Crystal	Space group	Theory	Remark	Formation energy referenced to the P4/mmm phases of Co₂NiGa₃ and Ru₂NiGa₃ [meV atom⁻¹]
Co₃RuNi₂Ga₆	I4mm	TM	doubtful: it includes the strain energy of another functional's geometry	-3.006